Calculated properties

tetragonal zinc bromide (No. 142), Zn self-interstitial (Zn_i), in the growth regime where the defect forms most readily
functional: r2SCAN+rVV10 with HSE06 band edges
remark: further charges may be stable
formation energy with Fermi level in mid gap: 1.70 eV